- a shorted capacitor of polar (Pca21) Hf0.5Zr0.5O2 (001) between Mo(110) electrodes, 8 cation planes thick, ordered alloy, bcc Mo strained to fit the film, abrupt single-domain model, polarization counted from cubic fluorite, with 1/6 O added for each outermost cation at its top interface, at the top electrode: LDA on r2SCAN+rVV10 geometries (remark: the same calculation in r2SCAN+rVV10 missed its lab check; includes any change in the interface's bonding) change in the electron barrier on polarization switching (pointing away from the electrode minus toward it) -0.08 eV
- P4mm PbTiO3(001) slab between two SrO-terminated SrRuO3(001) electrodes held at the same potential, 17 cation planes thick, ending in TiO2, cubic perovskite SrRuO3 strained to fit the film, abrupt single-domain model, with Sn in place of all the outermost cations at its top interface, at the top electrode: RPBE on r2SCAN+rVV10 geometries (remark: the same calculation in r2SCAN+rVV10 missed its lab check; sensitive to spin; a band edge is near the Fermi level in r2SCAN+rVV10, so carriers may spill into the film; carriers spilled into the film in r2SCAN+rVV10, so barriers and fields reflect a pinned band edge, not the interface; includes any change in the interface's bonding) change in the electron barrier on polarization switching (pointing away from the electrode minus toward it) 1.19 eV